- F_O in a-InGaZnO$_{4}$, fluorine incorporated as fluoride, bridging gallium (1.85 Å) and zinc (2.03 Å), defect charge +1: DFT-r2SCAN (remark: a learned potential made the glass) largest harmonic vibrational wavenumber with only the defect atoms free to move 469 1/cm, QTAIM charge of that F atom -0.77 e
- Cl_O defect in a-In-Ga-O (In/Ga = 1/2), charge -1, as a chloride ion, with two electrons trapped near it, with Cl bonded to Ga at 2.25 Å, Ga at 2.52 Å: DFT-r2SCAN (remark: a learned potential made the glass) largest harmonic vibrational wavenumber with only the defect atoms free to move 295 1/cm, QTAIM charge of that Cl atom -0.65 e
- F_O defect in a-In-Zn-O (In/Zn = 5/1), fluorine incorporated as fluoride, binding zinc at 2.07 Å and two indium atoms at 2.28 and 2.30 Å, defect charge +1: DFT-r2SCAN (remark: a learned potential made the glass) largest harmonic vibrational wavenumber with only the defect atoms free to move 311 1/cm, QTAIM charge of that F atom -0.80 e
- chlorine interstitial (Cl_i) in amorphous In-Ga oxide with In:Ga = 2:1, charge -1, as a chloride ion, with Cl bonded to In at 2.44 Å, In at 2.74 Å: DFT-r2SCAN (remark: a learned potential made the glass) largest harmonic vibrational wavenumber with only the defect atoms free to move 279 1/cm, QTAIM charge of that Cl atom -0.66 e
- F_O in a-Ga$_{2}$O$_{3}$, charge -1, as a fluoride ion, with two electrons trapped near it, with F bonded to Ga at 2.00 Å, Ga at 2.02 Å: DFT-r2SCAN (remark: a learned potential made the glass; the ion has left its site, so it's more like an interstitial near a neutral vacancy) largest harmonic vibrational wavenumber with only the defect atoms free to move 406 1/cm, QTAIM charge of that F atom -0.82 e